DFT results

r2SCAN gives intermetallic Co3Pt5(110) surface [P4/mmm] (7.6 Å thin film) (remark: doubtful: it includes the strain energy of another functional's geometry) a surface energy per unit area of 2.18 J/m^2.
LAK gives Mg2MnI3Br3 [P1] a largest on-site spin moment of 4.494 μ_B.
r2SCAN+SOC gives Sr2CuSi [R3m] (remark: doubtful: it includes the strain energy of another functional's geometry) an E_f of -0.35 eV per atom.
r2SCAN gives neutral antisite thallium on the iodine sublattice (TlI) in a sheet of AcTlI (actinium thallium iodide) (24-atom simulation cell) an EA of 3.60 eV.